hydroxylated monoclinic HfO2(-111), with 2.3 terminal OH and 2.3 bridging OH per nm², C atom (bonded to H, 2 C and Hf; one of 8 alike) of intact adsorbed Hf(MeCp)2Me(OMe), coverage 0.76 per nm² by r²SCAN ΔSCF on r²SCAN+rVV10 geometries (remark: not checked against measurements) -> core-level C 1s binding-energy shift (relative to C bonded to H, 2 C and Hf in gaseous Hf(MeCp)2Me(OMe), a mean over 8 such atoms) -0.25 eV, initial-state part of the C 1s shift (relative to C bonded to H, 2 C and Hf in gaseous Hf(MeCp)2Me(OMe), a mean over 8 such atoms) 0.56 eV, final-state (screening) part of the C 1s shift (relative to C bonded to H, 2 C and Hf in gaseous Hf(MeCp)2Me(OMe), a mean over 8 such atoms) -0.81 eV
ruthenium monoaluminide (Pm-3m, cubic), vanadium diffusing by the vacancy mechanism, substitutional on the Al site, paired with V_Al by r2SCAN (remark: not checked against measurements; a lower, disordered structure isn't counted; the vacancy wasn't relaxed in its final electronic state; in the lowest pair an atom of Ru has filled the Al vacancy and left its own site empty) -> vacancy–solute binding energy, positive for attraction 0.00 eV
wurtzite gallium mononitride, Fe_Ga–N_i pair, charge 0, Cs symmetry, local vibrational mode: the highest of 4, mainly a stretch of N-N by r2SCAN -> ν_harm(¹⁵N) − ν_harm(¹⁴N) for isotopic substitution of the defect N -24.1 cm-1, ¹⁴N → ¹⁵N isotope shift of the harmonic frequency for an N atom 1.32 Å from the defect N atom -18.0 cm-1
amorphous In-Ga-Zn-O (In:Ga:Zn = 5:1:6), O atom (bonded to 4 Zn; 3.23 Å from the defect) at an O vacancy (charge +2; the missing O was bonded to 2 In and 2 Zn; nearest metals Zn at 2.1 Å, In at 2.2 Å, In at 2.6 Å, Zn at 2.8 Å and Zn at 3.1 Å) by LAK on r²SCAN geometries (remark: such values missed their lab check; a learned potential made the glass; the sign means little, as η is near 1) -> NQCC C_Q for ¹⁷O -3.06 MHz
α-quartz SiO2 (10-10) slab, vicinal silanol coverage 7.6 nm⁻², etch step (*O)3SiF + Cl2(g) → (*O)2SiClF + *OCl (Cl2 breaking the Si-O back bond), 1.31 nm² surface cell by r²SCAN+rVV10 (remark: the reference surface relaxed to a lower form; charges from the smooth valence density) -> combined Bader charge at the saddle point of the atoms originally in the gas phase -0.42 e, total Bader charge of the gas-derived atoms in the adsorbed product state -0.51 e
Ru(acac)2(CO)2 adsorbed on Ru(10-15), acac: acetylacetonate by rev-vdW-DF2 (remark: some starts fell apart, so it may be short-lived) -> longest Ru–C bond in the adsorbed species 2.12 Å
amorphous In-Ga-Zn-O (In:Ga:Zn = 2:1:2), O atom (bonded to 1 In, 1 Ga and 2 Zn; 3.16 Å from the defect) at an O vacancy (charge +2; the missing O was bonded to 2 In and 1 Ga; nearest metals Ga at 2.0 Å, In at 2.2 Å, In at 2.5 Å, Ga at 3.3 Å and Zn at 3.6 Å) by r2SCAN (remark: not checked against measurements; a learned potential made the glass; includes a lasting rearrangement of the glass; without the cell's charged background, about 0.2 eV higher per unit of positive charge; with the core hole its sign may differ) -> O 1s binding energy shift in the initial-state approximation, relative to the O mean in the pristine film 0.34 eV, initial-state O 1s core-level shift (CLS) from the same atom's binding energy in the pristine structure -0.14 eV
wurtzite AlN (P63mc), Mg on Al's site next to interstitial H, net spin 1 μB at charge +1 and 0 μB at charge 0 by DD-r²SCAN (remark: such values missed their lab check) -> effective phonon energy ħΩ in charge state +1, along the +1/0 configuration coordinate 52 meV, reorganization energy in charge state 0, from the optimized geometry of charge state +1 0.94 eV, Huang–Rhys factor S for relaxation in charge state 0 from the geometry of charge state +1 13, effective phonon energy ħΩ in charge state 0, along the +1/0 configuration coordinate 64 meV, emission FWHM at 0 K for electron capture in charge state +1 0.62 eV
amorphous In-Ga-Zn-O (In:Ga:Zn = 3:2:1), O atom (bonded to 1 In, 2 Ga and 1 Zn at 1.85 to 2.32 Å), no defects, quench #7 by LAK on r²SCAN geometries (remark: such values missed their lab check; a learned potential made the glass) -> NQCC C_Q for ¹⁷O 3.05 MHz
amorphous Zn2SiO4, reaction Si-O + NH3 → Si-NH2 + H-O of one molecule with one Si-O bond, at one 1.63 Å bond picked as typical, with the attacked Si bonded to 4 O, and the leaving O to 1 Si and 2 Zn at angles of 124° and 129° to the bond by transition-state theory on r²SCAN+rVV10 (remark: not checked against measurements; a learned potential made the glass; other bonds change too; may be several orders of magnitude too high; the search is unsure in glasses with a metal; includes the molecule's move from another atom, where it may react more easily; the attacked bond doesn't fully break; no tunnelling or back reaction) -> log10 of the reaction rate constant k in s⁻¹ at 25 °C, starting from the molecular precursor state beside the bond -13.8
hydroxylated (001) surface of monoclinic ZrO2 with 7.5 bridging OH groups per nm², band of the O-H stretch of hydrogen-bonded OH bonded to two Zr (the higher in wavenumber of 2 such; 2 modes per cell) at the reacting site after the step O-H* + SiMe3(NMe2) → O-SiMe3* + HNMe2, cell area 1.1 nm² by r²SCAN+rVV10 (remark: not checked against measurements; the product may have lower forms) -> IR band intensity per simulation cell (electric field along the surface normal) 2.3 km/mol
amorphous Ga-Zn-O with Ga:Zn = 1:5, Zn atom (bonded to 4 O; 3.71 Å from the defect) at interstitial H (charge +1; as a hydroxyl; nearest metals Ga at 2.4 Å, Zn at 2.4 Å, Zn at 2.5 Å, Ga at 2.6 Å and Zn at 2.7 Å) by LAK on r²SCAN geometries (remark: such values missed their lab check; a learned potential made the glass; the sign means little, as η is near 1) -> zinc-67 quadrupolar coupling C_Q 16.3 MHz
pristine Ir(111), ordered monolayer of the amine C8H19N (R-NH2 → RNH2*, R = octyl), 4.49 × 10¹⁴ molecules/cm², 2 per cell by r²SCAN+rVV10 on rev-vdW-DF2 geometries (remark: this kind of calculation missed its lab check; such changes were mostly too negative) -> coating-induced work function change -3.44 eV
the reaction RhCl(PF3)2* + H* → Rh(PF3)2* + HCl* on Rh(211) precovered with 11.2 H per nm², 1.78 nm² cell by RPBE//rev-vdW-DF2 (remark: the clean surface was searched harder than the layer; only an estimate, as no saddle converged; a reactant or product has no intact minimum; the clean surface's value is doubtful) -> change in apparent activation energy relative to the clean surface, both measured from the gas phase 1.15 eV
perovskite BaZrO3 with 1 Si for Zr in 8 formula units, stress-free, space group Cm by r²SCAN+rVV10 (remark: not checked against measurements; its symmetry isn't settled) -> ECoN(Zr) 5.8, greatest distance of any Zr atom from its ideal site 0.10 Å, average bond length at the Si sites 1.871 Å, shortest bond distance involving silicon 1.805 Å, ECoN(Si) 5.4, greatest distance of any Si atom from its ideal site 0.11 Å
amorphous In-Ga-Zn-O (In:Ga:Zn = 1:4:1), O atom (bonded to 3 Ga; 2.62 Å from the defect) at interstitial H (charge +1; as a hydroxyl; nearest metals Ga at 2.4 Å, Ga at 2.4 Å, Ga at 2.7 Å, In at 3.1 Å and Ga at 3.1 Å) by r2SCAN (remark: such values missed their lab check; a learned potential made the glass) -> NQCC C_Q for ¹⁷O 4.49 MHz, ηQ 0.26